formula & space group & case & method & remark & result \\
\hline
cubic CaYIr(110) surface & F-43m & t_film = 21.4 Å & hybrid DFT (HSE06) & doubtful: it includes the strain energy of another functional's geometry & surface energy σ 0.9 J/m² \\
4Hc-TaSe2 & - & substitutional Ti on the Ta site (TiTa) (site 1 of 2), 1 in every 16 substituted & r2SCAN+D3(BJ) & - & lattice constant a 3.454 Å; c lattice constant 25.66 Å; average distance from the impurity site to the 6 nearest atoms 2.577 Å \\